Computed values

A sheet of Ge2SSe (isotropic in-plane strain of +1.2%) was studied in LDA, where its IP equals 4.68 eV.